compound  symmetry  system  method  work function [eV]
monoclinic Th₂NiRu(2 0 -1) slab  P2₁/m  without spin polarization  r2SCAN meta-GGA  2.78
V2Cr2C3  Cmcm  (131) surface  r2SCAN meta-GGA  4.25